Simulation summary

Within r2SCAN, the (101) surface of potarite (PdHg) (P4/mmm) (remark: on (101), next to Pd) is found to have a dissociation barrier of adsorbed H₂S (r2SCAN) of 0.45 eV, an energy barrier for dissociating gaseous H₂S on the surface (r²SCAN) of 0.09 eV, an adsorption energy ΔE_ads of H₂S dissociated into neighboring fragments, calculated with r2SCAN of -0.55 eV and a r2SCAN transition-state energy for H₂S dissociation of 0.093 eV. Within r2SCAN, the (102) surface of tetragonal Co1 Ni1 Pt2 (P4/mmm) (remark: on (102), next to Ni) is found to have a dissociation barrier of adsorbed H₂S (r2SCAN) of 0.17 eV and a r2SCAN transition-state energy for H₂S dissociation of -0.58 eV. The (112) surface of CrNi2B4 (Immm) was studied in r2SCAN (remark: on (112), S next to Cr, H to B and Cr), where its dissociation barrier of adsorbed H₂S (r2SCAN) equals 0.50 eV and its r2SCAN transition-state energy for H₂S dissociation equals -0.14 eV. Within r2SCAN, the (017) surface of orthorhombic Pd3 Pt4 (Immm) (remark: on (017), nearest to Pt) is found to have a dissociation barrier of adsorbed H₂S (r2SCAN) of 0.08 eV and a r2SCAN transition-state energy for H₂S dissociation of -0.843 eV. Within r2SCAN, the (104) surface of Sc4PdZn3 (P4/mmm) (remark: on (104), S nearest to Sc, H to Zn) is found to have a dissociation barrier of adsorbed H₂S (r2SCAN) of 0.39 eV and a r2SCAN transition-state energy for H₂S dissociation of -0.52 eV.